Si-I, Zn at a substitutional site next to the vacancy, charge -2, spin 1, about C3v symmetry, nucleus: Si with 4 Si at 2.35 to 2.37 Å, 2.37 Å from the atom with the most spin, mean of 6 alike by hybrid DFT (HSE06) => N↑ − N↓ in the atom's Voronoi cell 0.042 electrons, l = 0 projected spin population in the atom's PAW sphere 0.002 electrons, p-orbital spin population in the atom's PAW sphere 0.010 electrons, integrated d spin density inside the atomic PAW sphere 0.003 electrons
alpha-quartz SiO2 [P3221], C on Si's site next to Mg on Si's site, charge -1, spin 1/2, about C1 symmetry, nucleus: Si with 4 O at 1.56 to 1.65 Å, 4.66 Å from the atom with the most spin by DD-PBE0 on HSE06 geometries => N↑ − N↓ in the atom's Voronoi cell 0.000 electrons
monoclinic HfO2 [P21/c], interstitial Ta, charge -2, spin 1/2, about C1 symmetry, nucleus: Hf with 7 O at 2.04 to 2.28 Å, 3.5 Å from the atom with the most spin by r²SCAN on HSE06 geometries (remark: this charge is never the stable one) => N↑ − N↓ in the atom's Voronoi cell 0.022 electrons
4H-SiC [P6_3mc, no. 186], Si vacancy defect next to an O interstitial defect, 4H polytype, charge +1, spin 1/2, on the hexagonal site of Si, about Cs symmetry, nucleus: C with 4 Si at 1.88 to 1.89 Å, 2.89 Å from the atom with the most spin by r²SCAN on HSE06 geometries (remark: a lower, rearranged state exists) => N↑ − N↓ in the atom's Voronoi cell 0.041 electrons
beta-Si3N4, Mg atom occupying a Si lattice site next to a N vacancy defect, charge 0, spin 1/2, on the N site with 3 Si at a mean 1.73 Å, about Cs symmetry, nucleus: Si with 3 N at 1.69 Å, 3.42 Å from the atom with the most spin by r²SCAN on HSE06 geometries (remark: this charge is never the stable one) => N↑ − N↓ in the atom's Voronoi cell 0.245 electrons
rutile SnO2, Ti atom occupying a Sn lattice site, charge +1, spin 1/2, about C2v symmetry, nucleus: Sn with 6 O at 2.05 to 2.10 Å, 4.76 Å from the atom with the most spin by DD-PBE0 on HSE06 geometries => N↑ − N↓ in the atom's Voronoi cell 0.000 electrons
sinoite (Si2N2O), Fe atom occupying a Si lattice site, charge 0, spin 2, about C1 symmetry, nucleus: Si with 1 O at 1.61 Å and 3 N at 1.72 to 1.73 Å, 3.01 Å from the atom with the most spin by PBEsol on HSE06 geometries => N↑ − N↓ in the atom's Voronoi cell 0.019 electrons
zinc-blende SiGe [F-43m], vacancy of Ge next to interstitial F, an ordered alloy, charge -1, spin 1, about Cs symmetry, nucleus: Si with 4 Ge at 2.40 Å, 6.09 Å from the atom with the most spin, mean of 2 alike by DD-PBE0 on HSE06 geometries => N↑ − N↓ in the atom's Voronoi cell 0.016 electrons